Computed values

CrIrPd2 in P4/mmm by DFT-r2SCAN => mean net atomic charge of Cr from Bader analysis 1.08 e, mean net atomic charge of Ir from Bader analysis -0.56 e, mean net atomic charge of Pd from Bader analysis -0.26 e
monoclinic Hg2Ta2F11 in C2/c, #15 by DFT-r2SCAN => E_form -3.0 eV per atom
rhombohedral Y8Pt3Te4Se in R-3m, #166 by r2SCAN+rVV10 => compression modulus 70 GPa
Cs3CoO4 in Pnma by r2SCAN+U => saturation magnetization 0.26 T
rhombohedral CsWCl6 in R-3, #148 by r2SCAN+U+rVV10 => net magnetic moment μ 0.0 μ_B/atom
hexagonal YAgZn4 in P6/mmm, #191 by DFT-r2SCAN => average Bader volume of Y 16.3 Å^3, average Bader volume of Ag 19.1 Å^3, average Bader volume of Zn 17.4 Å^3
cubic CuHf2S4 in Fd-3m, #227 by DFT-r2SCAN => E_form -1.5 eV per atom
rhombohedral BaZrO3 in R-3c, #167 by r2SCAN + spin-orbit coupling => valence-band spin splitting Δv 0.00 meV, valence-band spin-splitting coefficient α 0.00 eV Å, conduction-band split-off energy 0.083 eV, spin splitting ΔCB 0.00 meV, k-linear conduction-band spin-splitting coefficient 0.00 eV Å
ZrNbAl6 in P4/mmm by DFT-r2SCAN => real permittivity ε′ at 633 nm 12, imaginary part of the dielectric constant at a wavelength of 633 nm 22
hexagonal YAuAl in P-62m, #189 by DFT-r2SCAN => N(EF) including spin-orbit coupling 0.50 per eV per atom
Ac2HgPuO8 in P2/m by DFT-r2SCAN => zz component of the Ac electric-field-gradient tensor in its principal axis system -32.6 ×10²¹ V/m², quadrupole asymmetry parameter for actinium 0.38
Pt5Al in Cmmm by DFT-r2SCAN => electronic DOS at the Fermi energy 0.86 per eV per atom
triclinic C3S8 in P-1, #2 by DFT-HSE06 => theoretical Eg 2.2 eV
tetragonal MgTi4Ru5 in P4/mmm, #123 by DFT-r2SCAN => unscreened Drude plasma frequency ħω_p 4.84 eV, lowest principal unscreened plasma frequency 4.68 eV, lowest plasmon energy ħω_pl 11.16 eV, total solar absorptance of an opaque surface 44 %, visible light transmission (VLT) through a 10 nm film 11 %, hyperbolic bandwidth 0.00 eV
413 MAX phase AlTi4N3 by DFT-r2SCAN => worst-axis ρ0λ 55.4 ×10⁻¹⁶ Ω m²
monoclinic C8H6Br2Cl2CuN4 in P2_1/c, #14 by r2SCAN+rVV10 => nearest-neighbour bond length d(C–H) 1.08 angstrom, nearest-neighbour bond length d(C–N) 1.32 angstrom, nearest-neighbour bond length d(C–Cl) 1.73 angstrom, nearest-neighbour bond length d(Cu–N) 2.03 angstrom, nearest-neighbour bond length d(Cu–Br) 2.42 angstrom
orthorhombic Hf2ZrIrAu2Ga3 in Amm2, #38 by DFT-r2SCAN => n(Au 5d) per atom summed over filled states 9.4, occupied Au 5d band centre relative to EF -5.74 eV, n(Ga 4s) per atom summed over filled states 1.1, occupied Ga 4s band centre relative to EF -7.09 eV, n(Ga 4p) per atom summed over filled states 2.5, occupied Ga 4p band centre relative to EF -3.38 eV
tetragonal Hf2Pd9Zn in P4/mmm, #123 by DFT-r2SCAN => zz component of the Zn electric-field-gradient tensor in its principal axis system 0.56 ×10²¹ V/m², quadrupole asymmetry parameter for zinc 0.00, unsigned quadrupole coupling constant (QCC) of Zn 1.64 MHz, position of the highest-frequency peak in the zinc NQR spectrum 0.492 MHz
rhombohedral Ag3TeI in R3, #146 by r2SCAN+rVV10 shifted to the HSE06 gap => refractive index at 589 nm (E ⊥ c) 3.21, refractive index n in the crystallographic c direction at λ = 589 nm 3.32
monoclinic LiV6O13 in C2/m, #12 by r2SCAN+U => normalized volume derivative of the magnetic moment, (V/M)(dM/dV) 0.15, incompressibility K 132 GPa
tetragonal Sr2Pd3PtAs4 in P-4m2, #115 by DFT-r2SCAN => zz component of the Sr electric-field-gradient tensor in its principal axis system 0.54 ×10²¹ V/m², quadrupole asymmetry parameter for strontium 0.68, unsigned quadrupole coupling constant (QCC) of Sr 3.99 MHz, position of the highest-frequency peak in the strontium NQR spectrum 0.640 MHz
orthorhombic Mn2Pd3In in Cmmm, #65 by DFT-r2SCAN => reflectance (λ = 450 nm) 58 %, reflectance (λ = 550 nm) 57 %, reflectance (λ = 633 nm) 55 %, reflectance (λ = 650 nm) 55 %
trigonal BaPt6B4 in P-3m1, #164 by DFT-r2SCAN => N(EF) including spin-orbit coupling 0.31 per eV per atom
rhombohedral Ba8SbP3Br4 in R-3m, #166 by r2SCAN+rVV10 => n(P 3p) per atom summed over filled states 5.0, DOS-weighted average of E − E_VBM over occupied P 3p states -0.49 eV, n(Br 4p) per atom summed over filled states 5.8, DOS-weighted average of E − E_VBM over occupied Br 4p states -4.25 eV